r2SCAN+rVV10 shifted to the HSE06 gap run on KYPo2 [R-3m] finished: refractive index at 589 nm (across c) = 3.32, refractive index at 589 nm (along c) = 2.83
r2SCAN+rVV10 shifted to the HSE06 gap run on Na2TbAcSe4 [P2/m] finished: refractive index at 589 nm (perpendicular to the bc plane) = 2.38, refractive index at 589 nm (along b) = 2.52, refractive index at 589 nm (along c) = 2.53
r2SCAN shifted to the HSE06 gap run on CuCrSnSe4 [Imma] finished: refractive index at 589 nm (along a) = 3.88, refractive index at 589 nm (along b) = 3.91, refractive index at 589 nm (along c) = 3.94
r2SCAN+rVV10 shifted to the HSE06 gap run on potassium silver bromide (K4AgBr5) [I4] finished: refractive index at 589 nm (across c) = 1.73, refractive index at 589 nm (along c) = 1.72
r2SCAN+U shifted to the HSE06 gap run on BiGa2CrO6 [C2/c] finished: refractive index at 589 nm (at 9° from a) = 2.08, refractive index at 589 nm (along b) = 2.16, refractive index at 589 nm (nearly perpendicular to the ab plane) = 2.20
r2SCAN+rVV10 shifted to the HSE06 gap run on B1 Cs1 Se3 [P2_1/c] finished: refractive index at 589 nm (along a) = 2.14, refractive index at 589 nm (along b) = 2.24, refractive index at 589 nm (perpendicular to the ab plane) = 2.62
r2SCAN shifted to the HSE06 gap with spin–orbit coupling run on Bi2 Ca2 O2 S3 [C2/m] finished: refractive index at 589 nm (at 6° from c) = 2.53, refractive index at 589 nm (nearly perpendicular to the bc plane) = 3.64, refractive index at 589 nm (along b) = 3.98
r2SCAN+rVV10 shifted to the HSE06 gap run on cesium promethium plutonium sulfide (Cs3Pm3PuS8) [R-3m] finished: refractive index at 589 nm (across c) = 2.35, refractive index at 589 nm (along c) = 2.11
r2SCAN shifted to the HSE06 gap run on Na2ZnInF8 [P2/m] finished: refractive index at 589 nm (at 39° from a) = 1.95, refractive index at 589 nm (along b) = 2.21, refractive index at 589 nm (at 41° from c) = 2.25
r2SCAN+rVV10 shifted to the HSE06 gap run on K6MnTe4 [P63mc] finished: refractive index at 589 nm (across c) = 2.18, refractive index at 589 nm (along c) = 2.16
r2SCAN+rVV10 shifted to the HSE06 gap run on potassium lithium copper bromide (KLiCuBr3) [C2/m] finished: refractive index at 589 nm (along b) = 1.75, refractive index at 589 nm (at 11° from a) = 1.77, refractive index at 589 nm (at 30° from c) = 1.79
r2SCAN shifted to the HSE06 gap run on H2 O8 Se2 Zn1 [P2_1/c] finished: refractive index at 589 nm (at 4° from c) = 1.71, refractive index at 589 nm (along b) = 1.72, refractive index at 589 nm (nearly perpendicular to the bc plane) = 1.75
r2SCAN+U shifted to the HSE06 gap run on calcium magnesium chromium oxide (CaMg30CrO32) [P4/mmm] finished: refractive index at 589 nm (across c) = 1.71, refractive index at 589 nm (along c) = 1.72
r2SCAN+U shifted to the HSE06 gap run on Ca2 Co1 O6 Sb1 [P2_1/c] finished: refractive index at 589 nm (at 44° from c) = 2.14, refractive index at 589 nm (along b) = 2.22, refractive index at 589 nm (at 10° from a) = 2.27
r2SCAN+U shifted to the HSE06 gap run on Cu3 Mn1 O12 Se4 [P-1] finished: refractive index at 589 nm (at 15° from a) = 2.33, refractive index at 589 nm (at 16° from b) = 2.38, refractive index at 589 nm (at 9° from c) = 2.54
r2SCAN+rVV10 shifted to the HSE06 gap run on C13H13NO2 [Cc] finished: refractive index at 589 nm (along b) = 1.66, refractive index at 589 nm (at 33° from c) = 1.80, refractive index at 589 nm (at 44° from a) = 1.88